Relaxed structures from a DFT study of one impact of a neutral 50 eV Xe atom on fluorinated monoclinic HfO2(-111), with 18.3 F per nm²; incident along the normal, aimed at a point 0.1 Å from the highest Hf atom, on a line that passes 0.54 Å from F 1.8 Å above the top and 0.10 Å from Hf at the top

They can include metastable forms, forms that only their symmetry keeps from distorting, and reference structures, such as a clean host or a free molecule. Many lattices were held, and may come from another functional. Learned potentials proposed many of the starting structures, and made any amorphous part.

A slab after an impact (48 F, 36 Hf and 48 O atoms), relaxed in r2SCAN with the first 45 atoms held:
132
Lattice="11.8704 0 0 -4.9449 11.0328 0 0 0 24.8" pbc="T T F"
F 9.338 1.95 2.002
F 3.736 5.632 2
F -1.868 9.308 2
F 6.496 1.331 2.55
F 0.893 5.012 2.549
F 7.156 8.689 2.55
F 2.478 2.905 2.79
F 8.741 6.584 2.793
F 3.136 10.257 2.793
F -0.059 2.375 2.91
F 6.208 6.051 2.912
F 0.603 9.726 2.913
F 7.902 3.656 3.112
F 2.297 7.333 3.113
F -3.308 11.009 3.113
F 10.588 0.273 3.436
F 4.982 3.952 3.436
F -0.624 7.63 3.437
O 4.238 0.622 3.831
Hf 9.644 2.478 3.787
O -1.368 4.301 3.831
Hf 4.039 6.155 3.787
O 4.898 7.978 3.832
Hf -1.566 9.832 3.787
Hf 6.326 0.195 4.047
Hf 0.721 3.875 4.045
Hf 6.986 7.552 4.046
Hf 3.796 2.488 4.232
Hf -1.809 6.166 4.234
Hf 4.457 9.844 4.234
F 8.348 0.873 4.5
F 2.743 4.551 4.499
F -2.862 8.229 4.502
Hf 0.484 0.349 4.714
Hf 6.749 4.027 4.713
Hf 1.144 7.705 4.713
F 1.806 2.053 4.871
O 5.873 2.157 4.941
F 8.072 5.729 4.874
O 0.267 5.835 4.941
F 2.467 9.407 4.875
O 6.533 9.512 4.942
O -0.677 2.062 5.205
O 5.588 5.74 5.205
O -0.017 9.419 5.206
O 8.462 3.189 5.413
O 2.897 6.898 5.455
O -2.713 10.576 5.46
O 3.805 2.91 6.171
O -1.765 6.648 6.175
O 4.483 10.307 6.197
O 1.024 3.871 6.444
O 6.592 0.158 6.498
O 7.289 7.581 6.494
O 0.241 0.274 6.82
O 6.468 3.959 6.807
O 0.897 7.624 6.842
O -1.462 4.104 6.964
Hf 5.518 1.957 7.094
Hf -0.091 5.603 7.092
Hf 6.133 9.371 7.144
O 4.196 0.416 7.304
Hf -0.329 2.317 7.253
Hf 5.989 6.016 7.317
O 4.893 7.79 7.272
Hf 8.495 3.487 7.436
Hf 0.404 9.657 7.353
O 9.641 1.717 7.509
Hf 2.945 7.173 7.513
Hf -2.657 10.837 7.499
O 4.064 5.365 7.568
O -1.594 9.045 7.61
Hf 2.76 3.815 7.709
Hf -2.85 7.44 7.705
Hf 8.363 0.15 7.787
O 8.015 5.549 8.019
O 2.596 9.22 8.044
O 1.697 1.915 8.075
O 7.27 1.922 8.185
O 1.673 5.608 8.32
O -3.981 9.237 8.404
O 4.407 2.822 8.636
O -1.134 6.461 8.658
O 5.188 10.279 8.732
F -0.069 3.791 8.91
O 0.576 9.828 9.319
O 6.093 6.39 9.401
O 9.05 3.825 9.463
O -0.555 1.606 9.6
O 3.278 7.291 9.607
O -2.601 11.024 9.633
O 2.419 3.652 9.892
F 6.397 3.77 9.922
O -3.156 7.279 9.974
O 8.026 0.105 10.08
Hf 1.483 1.739 10.119
Hf 7.725 5.383 10.159
Hf 2.18 9.15 10.151
F 0.859 7.368 10.263
F 5.61 1.349 10.398
Hf -3.361 9.358 10.491
Hf 4.425 3.192 10.594
Hf -1.298 3.318 10.581
Hf 2.206 5.641 10.625
Hf -1.169 6.94 10.591
Hf 10.141 0.014 10.689
F 0.008 5.154 10.829
F 6.546 8.728 10.832
O -1.417 8.893 10.839
O 4.216 5.174 10.961
F 4.187 9.14 11.017
Hf 4.964 7.119 11.105
F 0.483 0.032 11.195
O 9.463 1.848 11.321
Hf 7.358 1.868 11.292
F 3.101 1.853 11.436
F -2.265 5.376 11.42
F 0.42 2.73 11.642
F 7.921 3.776 11.778
F 6.812 6.157 11.772
F 2.816 7.233 11.878
F 1.111 9.399 11.982
F 5.655 2.882 12.202
F 1.941 4.863 12.351
F 5.346 10.659 12.547
F -0.592 7.256 12.564
F -2.895 9.519 12.601
F 7.338 0.8 12.812
Hf -0.799 9.406 12.836
F 4.34 0.24 12.997
F 5.136 7.458 12.957
F -0.824 8.921 14.652
